First-principles data

C₃NbTa₂ in I4/mmm, sheared by +1.5% between the [100] and [001] axes / GGA-PBE / average nearest-neighbor distance ⟨d_NN⟩: 2.223 angstrom / min. C–1NN distance: 2.207 angstrom / maximum distance from C to its first-shell neighbors: 2.269 angstrom
Fe2CoMn in R3m / PET-OMat-S (machine-learned potential) / average volume per atom: 10.4 Å³/atom
AgPd₂Ti in Fm3̄m / MS2 / density of electronic states g(E) within roughly 0.2 eV on either side of the Fermi level: 0.865 states/eV per atom / average Fermi velocity: 3.960 10⁵ m/s
GeN₄Si₂ in Pm, pressurized to 5 GPa / B3LYP / theoretical smallest direct gap: 5.835 eV
C₂SiTa in P3m1, +2% (0001) biaxial strain / GGA-PBEsol / density of electronic states g(E) within roughly 0.4 eV on either side of the Fermi level: 0.287 states/eV per atom / strain energy: 10.39 meV atom⁻¹ / average in-plane normal stress (+ tensile, − compressive): 7.157 GPa
AsFe₃NiP in Pmc2₁ / GGA-PBE / maximum site-projected spin moment: 2.350 μB
Al₃AsNP in P3m1, -1.5% axial strain in the [0001] direction / vdW-DF-cx / strain energy: 1.842 meV atom⁻¹ / axial stress under uniaxial loading (tensile positive): -2.455 GPa
GdVO4 in I41/amd, +2% biaxial strain in the (001) plane, other dimensions held / GGA-PBE / average nearest-neighbor distance ⟨d_NN⟩: 1.848 angstrom / min. O–1NN distance: 1.732 angstrom / maximum distance from O to its first-shell neighbors: 1.732 angstrom
α-iron disilicide, -0.75% axial strain in the [100] direction / GGA-PBE / softest optical mode frequency at q = 0 (negative if unstable): 222.7 cm-1
BaGa₂O₈Si₂ in P3̄ / GGA-PBEsol / CBM effective mass: 0.46 m_0
Ge₃O₈Zr in P4̄m2 / r²SCAN (remark: doubtful) / hole conductivity effective mass (directional harmonic mean): 2.517 m_0
titanium monoaluminide in P4/mmm, lattice parameters set to MnAl values / PET-OMat-S (machine-learned potential) / elastic stiffness coefficient c44: 188.2 GPa